First-principles data

* gaseous ZnH(SH), name: hydrido(sulfanyl)zinc: PBE0-D3(BJ)//ωB97X-D3(BJ) (remark: not checked against measurements) vertical ionization energy 9.67 eV, adiabatic IE 9.52 eV, adiabatic electron affinity EA_ad 0.19 eV, E(neutral) − E(anion) at the anion's equilibrium geometry 1.07 eV
* GaN(0001) with an overlayer of Al2O3, N atom (bonded to 3 Ga at 1.94 to 1.98 Å and 1 Al at 1.99 Å; 2.4 Å from the defect's centre; 0.7 Å into the GaN from the interface at the N face (000-1) of GaN) at interstitial H (charge -1; 2.2 Å into the GaN from the interface at the N face (000-1) of GaN) in a stack: PBEsol ΔSCF on HSE06 geometries (remark: atoms' shifts narrowly missed their lab check; one small model of the interface; the glass has partly ordered) ΔEB(N 1s) relative to the same atom in the defect-free system -0.66 eV, initial-state component of the N 1s CLS vs. the same atom in the defect-free cell -0.65 eV, final-state contribution to the N 1s core-level shift relative to the same atom without the defect -0.01 eV
* clean copper (111) versus OH-terminated amorphous SiO2 (4.1 OH/nm²), initial uptake of trimethylaluminium after the inhibitor butanethiol (100 Pa; a full layer wherever it stays), under 10 Pa of precursor: transition-state theory on optB88-vdW//r2SCAN+rVV10 (no better than guessing on published processes) (remark: r2SCAN+rVV10 missed its lab check on sticking probabilities; first steps on ideal surfaces, not a film's selectivity; one patch of a glass that a learned potential made; the limits are for a further step that takes 1 s or no time; the slab has a lower form; this approach missed its lab check on selectivity; uptake on Cu(111) is rough) log10 uptake-rate ratio, Cu(111) over SiO2, at 150 °C (lower bound) -37.6, log10 uptake-rate ratio, Cu(111) over SiO2, at 250 °C (lower bound) -31.3, upper limit of the log10 uptake-rate ratio Cu(111)/SiO2 at 150 °C -33.4, upper limit of the log10 uptake-rate ratio Cu(111)/SiO2 at 250 °C -27.9
* V_O with 2 added H near the a-Al2O3/a-InGaZnO4 interface, depth in a-Al2O3 = 1.4 Å, relative to interface 2: HSE (remark: one site in one model; shallow levels aren't counted; the passivant doesn't stay bonded at the defect; includes a wider rearrangement of the stack) equilibrium charge state for EF = E_VBM of a-InGaZnO4 4 e, thermodynamically stable charge state for EF at the a-InGaZnO4 CBM 2 e
* isolated neutral Na–V diatomic system, lowest-energy state found, classical scattering from the repulsive branch, Na incident on V at rest, as a function of laboratory energy: scalar-relativistic r2SCAN (remark: not checked against measurements) nuclear stopping cross section at 145 eV 177 eV Å², nuclear stopping cross section at 435 eV 279 eV Å², nuclear stopping cross section at 1451 eV 429 eV Å², nuclear stopping cross section at 4354 eV 571 eV Å²
* Y-doped, O-deficient Pca2_1 ZrO2 with Y on 6.25% of cation sites and O vacancies on 1.56% (charge-compensating) plus 3.12% (uncompensated) of the O sites, 0 GPa, one Zr30Y2O61 quasirandom supercell, spatially uniform +P to −P switching, tetragonal pathway: r2SCAN+rVV10 average anion displacement relative to the cations 0.544 Å, average effective charge carried by an anion during switching -1.98 e
* splitting of SiI2OCH3* into CH3O* and SiI2* on the NbSi2(10-12) surface with silicon as the outermost layer: optB88-vdW//rev-vdW-DF2 (remark: not checked against measurements; the surface itself rearranges) reaction energy with each species adsorbed separately -0.10 eV
* gas-phase reaction Si(OCH3)3(CH2CH2CH3) + SiF(OH)(OSiH3)2 → Si(OCH3)2(CH2CH2CH3)(OSiF(OSiH3)2) + CH3OH, second reactant: a molecular model of a silanol beside a fluoride; surface modeled: silica: ωB97X-D3(BJ) first reactant's reacting Si–O bond length 1.64 Å, Mayer bond order of the first reactant's reacting silicon–oxygen bond 1.21, Hirshfeld charge of Si in the first reactant 0.51 e, d(H–O) of the reacting bond in the second reactant 0.96 Å, Mayer's bond order for the reacting hydrogen-oxygen bond in the second-listed reactant 0.93
* O–O-preserving pathway for Zr–N cleavage by H2O2(aq) in a Zr(OH)3-NHZr(OH)3 cluster representing the oxidized surface of zirconium nitride, 3 extra explicit H2O, [etchant] = 1 M, incoming ligand coordinates to the metal first: ωB97M-V/SMD//B3LYP-D4 (remark: this method missed its lab check; no saddle was found, so a constrained structure stands in for it; includes the metal's uptake of water; the metal may hold too few waters; forms with a further bridge, which can be much lower, were left out) electronic energy of TS1 (Zr–O bond formation) relative to the isolated reactants -164.3 kJ/mol, electronic energy of TS4 (Zr–N bond cleavage) relative to the separated reactants -168.6 kJ/mol
* O-covered TiN(100) surface with N/Ti termination (atomic O adlayer), periodic surface cell of 1.07 square nanometres: r2SCAN+rVV10//rev-vdW-DF2 (remark: not checked against measurements; the surface itself rearranges; may be far too high, as forms that rebuild the surface were set aside) ΔEf per adsorbate at 11.2 nm^-2 vs. O2(g), mean -2.11 eV
* PdBi in P21/c, r2SCAN structure, axes a < c < b: HSE06 + Boltzmann transport with a constant mean free path (remark: the same calculation in r2SCAN missed its lab check) ordinary RH at 295 K (low-field limit, directional average, negative if electron-like) 0.263 ×10⁻¹⁰ m³/C
* Ru(10-15) with adsorbed N2H4: detailed balance with unit sticking on optB88-vdW//rev-vdW-DF2 (remark: the same calculation in rev-vdW-DF2 missed its lab check on binding energies) log10 k_des(200 °C) in s⁻¹ -3.6, log10 k_des(300 °C) in s⁻¹ -0.1, log10 k_des(400 °C) in s⁻¹ 2.4